Simulation summary

compound, space group, theory, incompressibility [GPa], experiment
yttrium carbodiimide, "R-3c, No. 167", r2SCAN, 80, -
CsNO2, P3121, r2SCAN, 18, -
Ba5Ir4As4Br2F4, I4/mmm, r²SCAN+rVV10, 67, -
ScAlB2O6, "P2/c, No. 13", r2SCAN, 197, -
Al4Hf12C7, "P-3m1, No. 164", r2SCAN, 163, -
ZnTiO3, Imma, r²SCAN+U, 160, -
Ga2Cu2Ca5As4S2, "R-3m, No. 166", r²SCAN+rVV10, 67, -
Au11Ag4Ni, "I4/mmm, No. 139", r2SCAN, 141, -
Ti5O6, Cm, r²SCAN+U, 152, -
Zr10Lu5Li4N20, "C2/m, No. 12", PBEsol, 133, -
CrW, "Pm-3m, No. 221", r2SCAN, 294, -
GaLaTeO6, "P-31c, No. 163", r2SCAN, 146, -
Cu2Ni4Te3O12, "P21212, No. 18", r²SCAN+U, 92, -
Li7Ni8CuBi8, Fm-3m, r²SCAN+rVV10, 57, -
Fe3VB4, "P21/m, No. 11", r2SCAN, 250, -
zirconium diarsenide, "Pnnm, No. 58", r2SCAN, 110, -
PtNiBa2O6, "R-3m, No. 166", r²SCAN+U, 113, -
Th3Ga3CsTe3, "C2/m, No. 12", r²SCAN+rVV10, 41, -
TlAuS2, P4bm, r2SCAN, 28, -
V3Ba2O8, "Pba2, No. 32", r²SCAN+U, 63, -
Ti4Mn3LaO12, "Im-3, No. 204", r²SCAN+U, 208, -
Co24Al5, I-43m, r2SCAN, 191, -
Ac9BaGe2Se8, "P4/nmm, No. 129", r2SCAN, 60, -
Ti20Ga7Sn8, Pmma, r2SCAN, 119, -
Au5NiCa6, "P4/mmm, No. 123", r2SCAN, 56, -
RuSc3Br4, "Pnma, No. 62", r2SCAN, 17, -
Mg8(TeO4)(SO4)7, Cmm2, PBEsol, 66, -
K5Au3Hf4O12, C2/m, r2SCAN, 92, -
NiAs-type nickel(II) telluride, "P63/mmc, No. 194", r2SCAN, 107, bulk modulus = 103 GPa
AgAc5S4, "P4/mmm, No. 123", r²SCAN+rVV10, 69, -
Y2Te3, C2/m, r²SCAN+D4, 26, -
TiZr2Pb3O12, "Pc, No. 7", r²SCAN+rVV10, 132, -